Ag1 K2 Na1 O2 [P-4m2] by WC → energy of mixing from KNaO and KAgO in the P4/nmm structure 3.262 meV/atom